At the harmonic transition-state theory on optB88-vdW//rev-vdW-DF2 level, the reaction Rh(CH2CHCHCH2)(Cp)* → Rh(CH2CHCCH2)(Cp)* + H* on Rh(111) precovered with 12.7 H per nm² (1.57 nm² cell) (remark: the same calculation in rev-vdW-DF2 missed its lab check on clean surfaces' barriers; the barrier may be too high, as the path starts above the reactants' lowest state; may be too fast, as any rise to the separated fragments isn't counted) shows a log₁₀ of the reaction probability per gas-surface collision at 300 °C, without blocking by the layer of -2.0.

At the RPBE at r2SCAN's lattice level, a complex of silicon replacing aluminum and interstitial oxygen in sapphire (Al₂O₃) (charge -3, C1 symmetry, local vibrational mode: the only one found about its light atoms, mostly of atoms other than the defect's Si and O) (remark: its lab check passed, but had no case like this; may depend on the cell's size and k-points) shows a harmonic vibrational wavenumber of 938 cm^-1.

At the rev-vdW-DF2 on r2SCAN+rVV10 geometries level, one F atom on suspended graphene containing a double vacancy with its 4 rim C atoms replaced by N (in the landing configuration) (remark: the spin state depends on the k-mesh) shows a total magnetic moment of 0.90 μB.

According to DFT-HSE06, P on Si's site in Si2N2O (Cmc21) (net spin 0 μB at charge +1 and 1 μB at charge 0) (remark: one charge is never the lowest (negative U); such values missed their lab check) has a relaxation energy in charge state +1, from the equilibrium geometry of charge state 0 of 2.84 eV, a dimensionless Huang–Rhys coupling constant S for the defect relaxing in charge state +1 from its charge 0 geometry of 54, an effective phonon frequency ħΩ for charge state +1 in the +1/0 configuration coordinate diagram of 50 meV, an effective phonon frequency ħΩ for charge state 0 in the +1/0 configuration coordinate diagram of 49 meV and a photoluminescence linewidth at 0 K for recombination of a valence-band hole with the defect in charge state 0 of 0.86 eV.

According to DFT-r2SCAN, a complex of sulfur replacing oxygen and the hydrogen interstitial in β-Ga₂O₃ (C2/m) (O site, CN = 3 (Ga), d_avg = 1.91 Å, M = 1 μB (q = +2), 0 μB (q = +1)) (remark: one charge is never the lowest (negative U); the pair isn't bound at some charges) has a mass-weighted displacement ΔQ between charge states +2 and +1 of 2.39 amu^½ Å and a largest atom displacement on changing charge state, +2/+1 of 0.18 angstrom.

According to DFT-r2SCAN, C on N's site with added H near the interface of SiO2 on the polar faces of GaN (3.9 Å into the GaN from interface 1, the Ga face, (0001), of GaN against SiO2) (remark: one site in one model; one charge is only metastable; the same calculation in HSE06 missed its lab check) has a (+1/0) charge transition level above the VBM of GaN of -0.22 eV.

According to RPBE on r2SCAN geometries, substitutional sodium on an tungsten site in a-W₃₆Si₁₄N₅₀ (averaged over sites) (remark: not checked against measurements; a learned potential made the glass; only 2 sites gave a value; sites were chosen for an easy hop of the host's atom) has an Em (hop into adjacent W vacancy) of 0.81 eV.

According to HISS, near-interfacial V_O defect containing 2 added H atoms, m-HfO₂(001) on a-SiO₂ (defect depth 0.2 Å from interface 1, host m-HfO₂) (remark: one site in one model; a metastable level in HSE06; includes a wider rearrangement of the stack; the same calculation in HSE06 missed its lab check) has an Et − EV (+1/0, m-HfO₂) of 2.99 eV.